Crystal; System; Functional; Remark; Result
gas-phase electron-impact dissociative ionization BOI + e⁻ → I⁺ + BO + 2e⁻; -; B2GP-PLYP-D3(BJ)//ωB97X-D3(BJ); not checked against measurements; thermodynamic threshold energy at 0 K 13.86 eV
gas-phase dissociative electron attachment e⁻ + TaCl4(OiPr) → TaCl4 + OiPr⁻; -; PBE0-D3(BJ)//ωB97X-D3(BJ); not checked against measurements; thermodynamic threshold energy at 0 K 2.47 eV
OH-terminated amorphous HfO2 (6.7 OH nm⁻²); reaction OH* + Si(nBu)(OH)3 → C4H11O3Si* + H2O (Si(nBu)(OH)3 = butyltrihydroxysilane), simulation cell cross-section 1.19 nm²; r2SCAN+rVV10; one patch of a glass that a learned potential made; "transition-state Bader charge of the reacting Hf atom 2.74 e; transition-state Bader charge of the reacting H atom 0.65 e"
single F-for-O substitution in an amorphous oxide with cation composition In:Ga:Zn = 2:3:1; on a threefold-coordinated O site with Ga (1.87, 1.93 Å) and In (2.18 Å) neighbors in the pristine host; DFT-r2SCAN; "a learned potential made the glass; not checked against measurements; one site in one model; in a larger cell the conduction band may take its electrons"; trap depth E_c − E_t (+/-) -1.46 eV
diamond (C); Cl interstitial, q = -1; DFT-r2SCAN; -; "minimum chlorine–carbon separation r_min 1.46 Å; bond-stretching force constant k between Cl and its nearest C neighbor 60.2 eV/Å²; d(Cl–C) for the 2nd–3rd nearest C atoms 1.68 Å; Cl–C stretching force constant for the 2nd to 3rd nearest C atoms 12.5 eV/Å²"
reaction CO2* → CO* + O* on Ir(111) precovered with 5.8 CO per nm²; cell cross-section 1.03 nm^2; rev-vdW-DF2; this method missed its lab check on clean surfaces' barriers; "activation barrier relative to the adsorbed reactant 0.74 eV; reverse reaction barrier with respect to separately adsorbed products 1.22 eV; TS energy vs. gas-phase reactant 0.52 eV; coverage-induced shift of the transition-state energy from its clean-surface value, both relative to the gas phase 0.21 eV"
monoclinic (P21/c) HfO2 with Sc on 12.5% of the cation sites and compensating vacancies on 3.12% of the O sites; clamped to the polar phase's (001) plane at +2% biaxial strain, in its own lowest orientation, one quasi-random Hf28Sc4O62 cell; DFT-r2SCAN; not checked against measurements; "mean strain-clamped static permittivity, electronic plus ionic 17.3; ε_zz(0) at fixed strain, z along the film normal, long and twofold axes perpendicular to z 18.8; average high-frequency dielectric constant ε_∞ 4.46; smallest principal static relative permittivity, strain-clamped 15.0; middle principal static relative permittivity at fixed strain 17.8; highest principal component of the static clamped-strain permittivity 19.0"
α-cristobalite SiO2(101) surface with 4.9 single silanols/nm²; etch step (*O)3Si(NH2) + HF(g) → (*O)2SiF(NH2) + *OH (HF breaking the Si-O back bond), supercell cross-section 1.63 nm²; r2SCAN+rVV10; -; change in the slab's outward dipole per simulation cell from the unreacted surface to the products before desorption -0.01 e Å